AM05 predicts that tetragonal InLaPb in I4<sub>1</sub>md has a density of states within about 0.2 eV of the Fermi level of 0.628 states/eV per atom. rev-vdW-DF2 predicts that tetragonal Co<sub>3</sub>Fe in P4/mmm (ε<sub>biax</sub> = -1% in the (001) plane) has a density of states within about 0.2 eV of the Fermi level of 1.111 states/eV per atom, a mean Fermi velocity of 3.126 10⁵ m/s, a spin polarisation near the Fermi level of -56.59 % and a largest spin moment on one atom of 2.353 μB. revPBE gives cubic CuIn<sub>2</sub>Li in F-43m a density of states within about 0.2 eV of the Fermi level of 0.292 states/eV per atom. When CoPt (CuAuI type, P4/mmm) is measured, the ordered moment is 1.6 μB (for Co, atomically ordered). LDA gives rhombohedral CoPt in R-3m a density of states within about 0.2 eV of the Fermi level of 1.081 states/eV per atom, a mean Fermi velocity of 3.935 10⁵ m/s, a spin polarisation near the Fermi level of -58.16 % and a largest spin moment on one atom of 1.746 μB. PBE+rVV10L predicts that monoclinic CuTa in C2/m has a density of states within about 0.2 eV of the Fermi level of 0.737 states/eV per atom. GGA-PBEsol gives NbC in F-43m (-0.75% uniaxial strain along [111]) a density of states within about 0.2 eV of the Fermi level of 0.487 states/eV per atom, a mean Fermi velocity of 5.461 10⁵ m/s, an energy relative to the unstrained cell of 0.496 meV/atom and a uniaxial stress, positive in tension of -1.471 GPa. RPBE gives hexagonal AsNiPd in P-62m a density of states within about 0.2 eV of the Fermi level of 0.645 states/eV per atom. r²SCAN predicts that tetragonal ordered Nb<sub>0.5</sub>Ta<sub>0.5</sub>C in P4/mmm has a density of states within about 0.2 eV of the Fermi level of 0.322 states/eV per atom and a mean Fermi velocity of 8.958 10⁵ m/s.